Computed values

Crystal  Symmetry  Case  Theory  Calculated band gap [eV]
SiGe9  I-4m2  -0.8% [110] uniaxial strain  r2SCAN0  1.7
AuGaO2  R-3m  at a pressure of 5 GPa  HSE06  1.1
ScInN2  P-4m2  -1.5% [001] uniaxial strain  HSE06  2.3
W3Ta2Mo7  Immm  -  HISS  0.0